Computed values

When the reaction MoF₅(g) + 5/2 CH₃CH(CH₃)OH(g) → Mo(s) + 5/2 CH₃C(CH₃)O(g) + 5 HF(g), per Mo atom deposited is calculated with r2SCAN+rVV10//rev-vdW-DF2 (remark: this method missed its lab check, putting depositions too far uphill), the electronic reaction energy is 2.99 eV, the reaction free energy with each gas at 1 bar (200 °C) is 0.00 eV, the reaction free energy with each gas at 1 bar (300 °C) is -0.56 eV and the reaction free energy with each gas at 1 bar (400 °C) is -1.12 eV.